Computed values

Task: estimate the r2SCAN meta-GGA result for a magnesium-on-titanium substitution (Mg_{Ti}) in B11 AuTi (P4/nmm, No. 129) (site fraction 1/16).
Answer: substitutional energy 0.80 eV

Q: What does HISS give for Sn4Zn2Sr3 (C2/m, No. 12)?
A: The density of states N(E) averaged over approximately E_F ± 0.2 eV is 0.169 states/eV per atom.

Task: estimate the r2SCAN meta-GGA result for Cu3PtY4 (Pmm2, No. 25).
Answer: unit cell dimension a 3.771 angstrom, unit cell dimension b 4.458 angstrom, cell length c 10.34 angstrom, density 7.080 g cm⁻³, avg. NN distance r_NN 2.796 angstrom and average nearest-neighbor distance around Y (CN = 7) 2.964 angstrom

Task: estimate the HSE06 hybrid DFT result for Re substituting for Cd in zinc-blende CdTe (F-43m) (1 in 16) (remark: doubtful).
Answer: net spin magnetisation per cell 1 μB and largest atomic spin magnetic moment 0.022 μB

Q: What does DFT-LDA give for a lead-on-gallium substitution (Pb_{Ga}) in GaZnSc2 (P4/mmm, No. 123) (site fraction 1/8)?
A: The density of states N(E) averaged over approximately E_F ± 0.4 eV is 0.665 states/eV per atom.

Task: estimate the DFT-LDA result for Sr2RuH6 (Fm-3m).
Answer: bulk modulus B_0 57 GPa

Q: What does EAM (force field) give for NiPt3Fe4 (P4/mmm, No. 123)?
A: The G_VRH is 50.07 GPa, the Young's modulus (Voigt–Reuss–Hill average) is 138.0 GPa, the stiffness matrix element C11 is 284.5 GPa, the stiffness matrix element C12 is 135.4 GPa, the stiffness matrix element C13 is 179.4 GPa and the stiffness matrix element C33 is 184.0 GPa.

Task: estimate the GAM result for Ce2TeSeCl2 (P4mm, No. 99).
Answer: density of states N(E) averaged over approximately E_F ± 0.4 eV 2.295 states/eV per atom, spin polarisation of the electronic states near the Fermi level 98.40 % and largest atomic spin magnetic moment 1.108 μB

Task: estimate the HSE06 hybrid DFT result for the neutral barium vacancy (V_{Ba}) (site 1 of 2) in WBaN3 (P1, No. 1) (cell size N_atoms = 30).
Answer: calculated HOMO-LUMO gap 1.233 eV and largest atomic spin magnetic moment 0.288 μB

Q: What does sX-LDA give for spinel Ga2ZnO4?
A: The calculated largest gap near E_F is 4.365 eV and the calculated HOMO-LUMO gap is 4.365 eV.

Task: estimate the r2SCAN+D3(BJ) result for SnPd5Te2 (Fmmm, No. 69).
Answer: atomic volume 19.7 A^3/atom

Q: What does r2SCAN+rVV10 give for the (110) facet of NiRu4 (Immm, No. 71) (8.6 Å thick)?
A: The work function is 5.15 eV.

Q: What does r2SCAN meta-GGA give for Ni2CaO5 (Cmcm, No. 63) (remark: not the ground state)?
A: The formation energy is -1.30 eV/atom.

Task: estimate the r2SCAN+D3(BJ) result for a sheet of HgTeCl (P-1) (2 layers).
Answer: cleavage energy 0.40 J m⁻²

Task: estimate the r2SCAN+rVV10 result for PtCoZr4 (I422, No. 97).
Answer: density of states N(E) averaged over approximately E_F ± 0.2 eV 1.240 states/eV per atom

Q: What does r2SCAN+SOC give for Ta5Nb2MoC8 (Pm)?
A: The density of states N(E) averaged over approximately E_F ± 0.4 eV is 0.646 states/eV per atom.